Task: estimate the PBEsol result for Fe2Co3Ga (P-3m1).
Answer: highest magnetic moment on any atom 2.77 μ_B, saturation magnetic polarisation J_s 1.68 T, abs((N_↑ − N_↓)/(N_↑ + N_↓)) at E_F 11 % and lowest energy among non-FM spin configurations, referenced to FM 85 meV per magnetic atom

Q: What does r2SCAN+U give for Ra7Ca2Mn3V2O20 (R-3m)?
A: The net spin moment is 0.0 μ_B/atom.

Q: What does r2SCAN+U give for ZnMoO2 (R-3m)?
A: The formation energy is -1.4 eV per atom.

Task: estimate the r2SCAN result for the (10-1) surface of ScMo2O6 (P21/c).
Answer: E_vac − E_F 5.3 eV

Task: estimate the r2SCAN+rVV10 result for orthorhombic Mg₂S₃Zn (310) (Cmc2₁).
Answer: surface energy per unit area 0.7 J m-2

Q: What does r2SCAN give for A15 AuZr₃ (310)?
A: The surface energy per unit area is 1.9 J m-2.

Task: estimate the r2SCAN+rVV10 result for tetragonal Mg₅SeTe₄ (I4̄).
Answer: G-modulus 14 GPa and Young's modulus 37 GPa

Task: estimate the RPBE result for cubic GaLiMg₂ (110) (Fm3̄m).
Answer: H adsorption energy (RPBE) -0.29 eV

Task: estimate the r2SCAN+U result for rhombohedral Ni₇O₂₁Sr₉ (R3̄c).
Answer: volume per atom 13 A^3/atom

Q: What does r2SCAN+rVV10 give for orthorhombic GaLaTe₂ (021) (Pmc2₁)?
A: The surface energy per unit area is 0.4 J m-2.

Task: estimate the the study of doping limits (r2SCAN, against HSE06's band edges) result for ramsdellite TiO2 (Pnma).
Answer: n-type doping limit below the conduction band minimum 0.48 eV and E_pin(p-type) − E_VBM 2.04 eV

Task: estimate the r2SCAN+U result for triclinic CrFe₅O₂₄P₆ (P1).
Answer: volume per atom 11 A^3/atom